[optB88-vdW//rev-vdW-DF2] incoming N atom adsorbed on Ru(0001) with 2.0 CH₂CHCHCH₂ per nm² already on the surface, A = 1.02 nm² (remark: the same calculation in rev-vdW-DF2 missed its lab check on clean surfaces): ΔE_form (ref. NH₃(g) and H₂(g)) = -0.38 eV, E_ads − E_ads(clean surface), positive if weaker = 0.00 eV
[RPBE//rev-vdW-DF2] AlH(EtCp) adsorbed on Al-terminated Ni2Al3(10-11) (remark: the same calculation in rev-vdW-DF2 missed its lab check): formation energy, ΔE_form, using solid Al, CH₄ gas and H₂ gas as references = 7.41 eV
[r²SCAN+rVV10//rev-vdW-DF2] Ru(CH3C(O)CHC(CH2)O)(acac) adsorbed on Al/Ru-terminated RuAl(110), acac: acetylacetonate (remark: the same calculation in rev-vdW-DF2 missed its lab check; the slab's lower magnetic state isn't used): formation energy referenced to solid Ru and gas-phase CH₄, H₂O and H₂ = 10.08 eV
[rev-vdW-DF2] SiHCl2 adsorbed on Si-terminated MnP-type RhSi(011) (axes b < a < c) precovered with 20.2 Rh per nm², 1.58 nm² cell (remark: this method missed its lab check on clean surfaces): reaction energy to form it from the gases HCl, SiH₄ and H₂ = -4.39 eV